Calculated properties

compound & functional & ΔE vs. initial structure [eV] \\
\hline
Si: the Si(001) surface with 2 Ge, 1 Si and 2 H added, structure 51c585 & r2SCAN & -0.27 \\